We ran r2SCAN+rVV10 shifted to the HSE06 gap on K$_{4}$Ce$_{3}$PmS$_{8}$ (R$\bar{3}$m, No. 166) and found that its refractive index in the long-wavelength limit is 2.01, its high-frequency relative permittivity is 4.05, its 589 nm refractive index is 2.07, its double refraction at long wavelengths is 0.105, its optical anisotropy Δn (589 nm) is 0.125 and its Abbe coefficient is 21.
We ran r2SCAN+rVV10 shifted to the HSE06 gap on UCr₂K₂Te₆ (C2/m) and found that its refractive index in the long-wavelength limit is 2.76, its high-frequency relative permittivity is 7.66, its 589 nm refractive index is 3.15, its double refraction at long wavelengths is 0.489, its optical anisotropy Δn (589 nm) is 0.762 and its direct-transition absorption onset at α = 1 × 10⁴ cm⁻¹ is 1.37 eV.
We ran r2SCAN shifted to the HSE06 gap on PbYbF$_{6}$ (C2/m, No. 12) and found that its refractive index in the long-wavelength limit is 1.55, its high-frequency relative permittivity is 2.40, its 589 nm refractive index is 1.64, its double refraction at long wavelengths is 0.014, its optical anisotropy Δn (589 nm) is 0.041 and its direct-transition absorption onset at α = 1 × 10⁴ cm⁻¹ is 2.41 eV.
We ran r2SCAN+rVV10 shifted to the HSE06 gap on RbAg$_{2}$TeCl$_{8}$ (P$\bar{1}$, No. 2) and found that its refractive index in the long-wavelength limit is 5.48.
We ran r2SCAN+U shifted to the HSE06 gap on Nd4Ni3O8 (I4/mmm) and found that its refractive index in the long-wavelength limit is 2.44, its high-frequency relative permittivity is 6.02, its 589 nm refractive index is 1.79, its double refraction at long wavelengths is 0.451, its optical anisotropy Δn (589 nm) is 2.617 and its direct-transition absorption onset at α = 1 × 10⁴ cm⁻¹ is 1.84 eV.
When KPuVBr$_{6}$ (P$\bar{3}$1c, No. 163) is calculated with r2SCAN+U+rVV10 shifted to the HSE06 gap, the refractive index in the long-wavelength limit is 1.79, the high-frequency relative permittivity is 3.19, the 589 nm refractive index is 1.83, the double refraction at long wavelengths is 0.056, the optical anisotropy Δn (589 nm) is 0.078 and the direct-transition absorption onset at α = 1 × 10⁴ cm⁻¹ is 2.79 eV.
When AgMo(SO$_{4}$)$_{2}$ (C2/m, No. 12) is calculated with r2SCAN+U shifted to the HSE06 gap, the refractive index in the long-wavelength limit is 1.79, the high-frequency relative permittivity is 3.20, the 589 nm refractive index is 1.82, the double refraction at long wavelengths is 0.028, the optical anisotropy Δn (589 nm) is 0.033 and the Abbe coefficient is 33.
We ran r2SCAN+U+rVV10 shifted to the HSE06 gap on Rb$_{2}$NiBr$_{2}$Cl$_{2}$ (Cmmm, No. 65) and found that its refractive index in the long-wavelength limit is 1.67, its high-frequency relative permittivity is 2.78, its 589 nm refractive index is 1.70, its double refraction at long wavelengths is 0.140, its optical anisotropy Δn (589 nm) is 0.176 and its Abbe coefficient is 23.